At the HSE06 level, Ni₅Pt (P6̄m2) (-0.75% (0001) biaxial strain) (remark: doubtful: the run may have ended in a false, metastable or unconverged electronic or spin state) shows a magnetization M of 0.82 μB/atom.

At the vdW-DF-cx+SOC level, ZnFe₆Ge (P4/mmm) shows a magnetization M of 1.75 μB/atom.

At the MVS level, Fe₂AgIO₆ (R3) shows a magnetization M of 0.00 μB/atom.

According to HSE06, AgTmTe₂ (P4̄2₁m) has a magnetization M of 0.50 μB/atom.

At the vdW-DF-cx level, NbRu₃N₄ (Pm3̄m) (remark: doubtful) shows a magnetization M of 0.00 μB/atom.

According to r2SCAN, MnBaGe (P4/nmm) (-3% (100) biaxial strain) has a magnetization M of 1.34 μB/atom.

According to AM05, ZnPtRhV (I4̄m2) has a magnetization M of 0.07 μB/atom.

At the r2SCAN+rVV10 level, PtNO2F6 (Cmmm) shows a magnetization M of 0.10 μB/atom.

At the HSEsol level, RuLa₂KO₆ (C2/m) (remark: not the ground state) shows a magnetization M of 0.30 μB/atom.

At the r2SCAN+rVV10 level, Zn₃MnTe₄ (P4̄2m) ((110) in-plane biaxial strain of +1.6%, no out-of-plane cell relaxation) shows a magnetization M of 0.00 μB/atom.

According to HSE06, AlCr (Pm3̄m) (remark: not the ground state) has a magnetization M of 1.50 μB/atom.

At the LDA+SOC level, Co₂BaF₆ (P3̄1m) (+2.4% axial strain in the [112̄0] direction) shows a magnetization M of 0.67 μB/atom.

At the M06-SX level, ZnMnHg₂S₂Se₂ (P1) shows a magnetization M of 0.00 μB/atom.

At the HSE06 level, SrCr2C2 (I4/mmm) (+1% biaxial strain in the (001) plane, other dimensions held) shows a magnetization M of 0.98 μB/atom.

According to PBEsol+SOC, Ru2Co2Ni (P2/m) has a magnetization M of 0.75 μB/atom.

At the optB88-vdW level, IrRuSrO₆ (P312) shows a magnetization M of 0.11 μB/atom.

At the HLE17 level, PdCo₂Pt (P4mm) (same cell size and shape as FeCo₂Pd) shows a magnetization M of 1.02 μB/atom.

At the PBEsol level, VO₂(R) ((110) in-plane biaxial strain of +1.5%, no out-of-plane cell relaxation) shows a magnetization M of 0.33 μB/atom.

At the PBEsol level, stannite-type CoCu₂SiS₄ (remark: not the ground state) shows a magnetization M of 0.36 μB/atom.

According to MGGAC, 1T-VSe2 (P-3m1) has a magnetization M of 0.35 μB/atom.

According to PBEsol, full-Heusler Fe₂VSi (pressurized to 7.5 GPa) has a magnetization M of 0.19 μB/atom.

According to LDA, Al₂CuCo₃ (P4mm) has a magnetization M of 0.38 μB/atom.

According to HSE06, AlCuNiTa (F4̄3m) (same cell size and shape as TaIrCuAl) has a magnetization M of 0.00 μB/atom.

According to mTASK, IrRbF₆ (R3̄m) (same cell size and shape as KIrF₆) has a magnetization M of 0.25 μB/atom.

According to PBEsol+SOC, GaPrSe₂ (Pm) has a magnetization M of 0.49 μB/atom.

According to SOGGA, SnCoLi₂O₄ (P2/m) has a magnetization M of 0.38 μB/atom.

At the r2SCAN+rVV10 level, Cr₂TaS₆ (C2/m) shows a magnetization M of 0.57 μB/atom.

According to r2SCAN, MnAlH6 (R-3) (remark: doubtful: it relaxed to a cell whose proportions differ from the given one's by over 8%) has a magnetization M of 0.50 μB/atom.

According to LDA, FeCa₄ (Pm3̄m) (same cell size and shape as Ca₄Pt) has a magnetization M of 0.33 μB/atom.

At the TM level, MoMn₃ (Immm) (-1.6% (001) biaxial strain) shows a magnetization M of 0.85 μB/atom.

According to optB88-vdW, Ni₃FeB₂ (Fmm2) (remark: not the ground state) has a magnetization M of 0.36 μB/atom.

According to SCAN, TaFePbSrO₆ (F4̄3m) (remark: not the ground state) has a magnetization M of 0.50 μB/atom.